| Formula | Symmetry | Case | Functional | Remark | Result |
|---|---|---|---|---|---|
| Fe3O4 | Amm2 | Pb substituting for Fe (site 2 of 2), 1 in 18 | DFT-HSE06 | doubtful: it includes the strain energy of another functional's geometry | energy of substitution 2.71 eV |
| Mg3La | - | thin (0001)-oriented layer, ~8 Å thick, outermost La replaced by Cd | DFT-PBEsol | - | average nearest-neighbour interatomic distance 3.108 Å; geometric thickness (center to center of the outermost atoms) 5.149 Å; distance from a substituent to the closest unsubstituted atom of the slab 2.972 Å |
| La2Cu2P3 | P-1 | neutral La vacancy (10-fold site), 28-atom cell, from the pure elements | DFT-PBEsol | - | energy of formation 5.03 eV |
| AgInGeO4 | I-4 | (100) surface, 10.8 Å film | DFT (LDA) | doubtful: it includes the strain energy of another functional's geometry | surface formation energy 0.89 J m⁻² |
| Ti2AgAl3(11-20) surface | P3m1, no. 156 | film 8.7 angstroms in thickness | rMS-RPBEl | - | work function φ 3.60 eV |
| Ba2RuRhGe2 | P-4m2, no. 115 | platinum atom occupying a rhodium lattice site (Pt(Rh)), site fraction 1/4 | DFT-PBEsol | - | density of states within about 0.4 eV of the Fermi energy 0.598 states/eV per atom |
| ordered Ba0.75Ca0.25Te | Cmmm, no. 65 | - | DFT-r2SCAN | - | hole effective mass mh* harmonically averaged over directions 0.404 m₀ |
| Sr4BiBr5(010) surface | C2/m, no. 12 | film 9.2 angstroms in thickness | DFT-HSE06 | - | average nearest-neighbour interatomic distance 3.050 Å; slab thickness d between the centres of the outermost atoms 8.030 Å; minimum distance between any two atoms 2.938 Å |
| SrBeAsH | P4/nmm | neutral Sr vacancy, 32-atom cell | DFT-r2SCAN | - | mean outward relaxation of the nearest neighbours around the defect 0.251 Å; maximum change in position of a host atom 0.251 Å |
| PtZn3(100) surface | I4/mmm, no. 139 | film 7.6 angstroms in thickness | DFT-HSE06 | - | calculated band gap Eg 0.00 eV |
| Cs3PtH5 | P4/mbm, no. 127 | gold atom occupying a platinum lattice site (Au(Pt)), site fraction 1/4 | DFT-HSE06 | doubtful: it includes the strain energy of another functional's geometry | energy of substitution 2.56 eV |
| AgTeI | C2/m | (010) surface, 4.2 Å film | HISS+SOC | - | calculated band gap Eg 0.85 eV |
| Zr6PdIn(100) surface | I4/mmm, no. 139 | film 8.8 angstroms in thickness | DFT-r2SCAN | - | density of states within about 0.2 eV of the Fermi energy 1.079 states/eV per atom |
| epsilon-Ti2N | P4_2/mnm, no. 136 | neutral hydrogen interstitial (H(i)), 24-atom supercell | DFT-PBEsol | - | density of states within about 0.4 eV of the Fermi energy 0.472 states/eV per atom |
| InRhO3 | Pnma | (001) surface, 10.5 Å film | DFT-r2SCAN | - | electron affinity 4.30 eV |
| Fe3Ir13 | Amm2 | neutral Fe-on-Ir antisite (site 3 of 7), 32-atom cell, Ir-rich | DFT-HSE06 | doubtful: it includes the strain energy of another functional's geometry | energy of formation -0.05 eV |